{"formula": "Sc-Ni-Ga compound ScNi5Ga7", "sg": "C2", "xc": "LDA", "remark": "doubtful: the average over energy may be far from the value at the Fermi level itself, and can even change the other way", "density of states within about 0.4 eV of the Fermi energy [states/eV per atom]": 0.522}
{"formula": "Sn6GeSi5", "sg": "Pm", "xc": "HSE06", "density of states within about 0.4 eV of the Fermi energy [states/eV per atom]": 0.027}
{"formula": "iron niobium sulfide (FeNb2S6)", "sg": "C2/m", "xc": "r2SCAN+rVV10", "density of states within about 0.4 eV of the Fermi energy [states/eV per atom]": 0.241, "DOS spin polarization near E_F [%]": -21.12, "max. atomic spin moment m_s [Bohr magnetons]": 2.547}
{"formula": "Li9SiGe2", "sg": "Immm", "xc": "r²SCAN", "density of states within about 0.4 eV of the Fermi energy [states/eV per atom]": 0.319, "ΔH_mix relative to Li3Ge (Fm-3m) and Li3Si (Fm-3m) [meV per atom]": -0.061}
{"formula": "YCuSi", "sg": "P63/mmc", "case": "Ge substituting for Si, 1 in 8", "xc": "PBEsol", "density of states within about 0.4 eV of the Fermi energy [states/eV per atom]": 0.441}
{"formula": "rubidium sodium mercury fluoride (Rb2NaHgF6)", "sg": "I4/m", "case": "substitutional Ba impurity at the Rb site (Ba(Rb)), 1 of 6 replaced", "xc": "vdW-DF3-opt1", "density of states within about 0.4 eV of the Fermi energy [states/eV per atom]": 0.463}
{"formula": "manganese zinc iron oxide (MnZnFe4O8)", "sg": "F-43m", "case": "neutral O vacancy (V(O)) (next to 3 Fe and 1 Zn), cell size N_atoms = 28", "xc": "HSE06", "density of states within about 0.4 eV of the Fermi energy [states/eV per atom]": 0.000, "net magnetic moment of the simulation cell (spin only) [Bohr magnetons]": 18, "max. atomic spin moment m_s [Bohr magnetons]": 4.065}
{"formula": "nickel aluminum oxide (NiAl2O4)", "sg": "I41/amd", "case": "substitutional Na impurity at the Ni site (Na(Ni)), 1 of 4 replaced", "xc": "r²SCAN", "remark": "doubtful: the cells may be in different spin or electronic states, so their differences needn't come from the stated change", "density of states within about 0.4 eV of the Fermi energy [states/eV per atom]": 0.255}